Simulation summary

In₃SbS₆ (No. 11); GGA-PBEsol; G_Hill 18.51 GPa; Hill-averaged Young's modulus 45.95 GPa; Voigt-Reuss-Hill Poisson ratio ν_VRH 0.241; longitudinal sound velocity vl (polycrystalline) 3.363 km/s; transverse acoustic velocity vT in polycrystalline form 1.963 km/s
NiBi₂O₆ (No. 136), (001) surface, 9.8 Å film; GGA-PBEsol; magnetic moment per atom 0.04 μ_B/atom
Ru₂Ni₃PtAl₆ (No. 123), Ge substitutional on Al (site 1 of 3), 8.33% Ge; r²SCAN; unit-cell edge length a 2.996 Å; c-axis lattice parameter 17.14 Å; average distance from the dopant site to its 14 nearest neighbors 2.751 Å; volumetric strain based on volume per atom 0.491 %
Hf₇C₃ (No. 166), neutral missing Hf atom (site 2 of 4), 30-atom cell; optB86b-vdW; N(E) within ~0.4 eV of EF 0.686 states/eV per atom
NiVO₄ (No. 74), Ta substitutional on vanadium, 1 in 6; optB88-vdW; calculated energy gap between occupied and unoccupied states 0.000 eV
Ta6WC7 (C2/m); LDA (remark: doubtful: it includes the strain energy of another functional's geometry); E_form -0.56 eV/atom
Sr₂Pd₂Ag (No. 127), Zn substitutional on Pd, 1 in 12; r2SCAN+rVV10; N(E) within ~0.4 eV of EF 0.418 states/eV per atom
magnesium telluride (No. 216); r2SCAN+rVV10; directionally averaged hole effective mass (harmonic mean) 0.452 m0
NaMg₂InSe₄ (No. 121), (100) surface, 9.4 Å film; PBEsol+D3; electron affinity (EA) 3.97 eV
Mn₂FeGa, (110)-oriented slab, about 8 Å thick; rMS-RPBEl (remark: doubtful); WF 4.48 eV
TiTa₂Mo₆ (No. 162), (11-20) surface, 7.7 Å film; GGA-PBEsol; WF 4.10 eV
In₃GaSe₃S (No. 26); vdW-DF2; directionally averaged hole effective mass (harmonic mean) 0.202 m0
TiNi₃Al₄ (No. 139), (100) surface, 9.7 Å film; r2SCAN+rVV10 (remark: doubtful: it includes the strain energy of another functional's geometry); surface energy γ 2.07 J/m^2
scheelite-type strontium molybdate(VI), Sc substitutional on Mo, 1 in 4; revTPSS (remark: doubtful: it includes the strain energy of another functional's geometry); substitutional energy 4.11 eV
Cs₃RhF₆ (No. 148), K substitutional on Cs (site 1 of 2), 1 in 9; GGA-PBEsol; calculated largest energy gap near the Fermi level 2.083 eV; calculated energy gap between occupied and unoccupied states 2.083 eV
Ca2Ga2O5 (Ima2), Se substituting for O (6-fold site), 1 in 20; DD-r2SCANH; calculated largest energy gap near the Fermi level 4.519 eV; calculated energy gap between occupied and unoccupied states 4.519 eV
AgZnVO₄ (No. 82); HSE; E_form -1.72 eV/atom
Ba₂MgAs₂ (No. 36), (100) surface, 9.1 Å film; GGA-PBEsol; surface energy γ 0.81 J/m^2
Sn₄AsSeS₂ (No. 10), I substitutional on S (site 1 of 2), 1 in 8; r²SCAN; substitutional energy 0.62 eV
Cs₂La₂SSe₃ (No. 156), As substitutional on Se (site 2 of 3), 8.33% As; SCAN+rVV10; net spin magnetization integrated over the cell 1.001 μB; maximum spin magnetic moment on a single atom 0.332 μB
CaMg₃O₁₂ (No. 5); MACE-MPA-0+D3(BJ) (machine-learned potential); E_form -1.39 eV/atom
Mg₂SiGeO₆ (No. 8); LDA (remark: doubtful: it includes the strain energy of another functional's geometry); E_form -2.59 eV/atom
delta-AuSn (P63/mmc), Pt substituting for Au, 1 in 16; HSE; N(E) within ~0.4 eV of EF 0.291 states/eV per atom
V5Pd (Cmmm); r²SCAN; unit-cell edge length a 4.375 Å; length of lattice vector b 12.29 Å; c-axis lattice parameter 3.008 Å; density ρ 7.415 g/cm^3; ⟨dNN⟩ 2.504 Å; mean nearest-neighbour (NN) distance of vanadium for a coordination number of 8 2.590 Å